DFT results

When an O atom (bonded to 2 In, 1 Ga and 1 Zn; 2.98 Å from the defect) at an O vacancy holding one H (charge +1; as H on metal; the missing O was bonded to 2 Ga and 1 Zn; nearest metals Ga at 1.8 Å, Zn at 1.8 Å, Ga at 2.9 Å, Zn at 3.8 Å and Ga at 3.9 Å) in InGaZnO4 with an amorphous structure is calculated with r²SCAN (remark: not checked against measurements; a learned potential made the glass; without the cell's charged background, about 0.2 eV higher per unit of positive charge; with the core hole its sign may differ), the initial-state O 1s binding-energy shift (relative to its element's mean in the defect-free film) is 0.31 eV and the initial-state O 1s binding-energy shift (relative to the same atom without the defect) is 0.07 eV.